Calculated properties

When the Ta–La complex (Ta_Hf–La_Hf) in HfO2 (#29) (charge +1, spin 1/2, about C1 symmetry, nucleus: O with 1 O at 2.07 Å, 2 Hf at 2.08 to 2.09 Å and 1 La at 2.31 Å, with the most spin) is calculated with DD-PBE0 on HSE06 geometries (remark: a lower, rearranged state exists; the electron may be partly the host's own), the a_iso(¹⁷O) is -55.6 MHz, the A_dip(¹⁷O) (A∥ = A_iso + 2A_dip) is -84.4 MHz, the ¹⁷O quadrupole coupling constant is -8.70 MHz and the local spin population from Voronoi analysis is 0.511 electrons.
We ran r2SCAN on HSE06 geometries on F on O's site next to F on O's site in θ-Al2O3 (C2/m) (charge +1, spin 1/2, on the O site with 3 Al at a mean 1.83 Å and the O site with 3 Al at a mean 1.79 Å, about C1 symmetry, nucleus: O with 3 Al at 1.75 to 1.86 Å, 3.39 Å from the atom with the most spin) (remark: this charge is never the stable one; in a test radical the isotropic part was over 25% off the all-electron value) and found that its a_iso(¹⁷O) is -70.7 MHz and its A_dip(¹⁷O) (A∥ = A_iso + 2A_dip) is -7.00 MHz.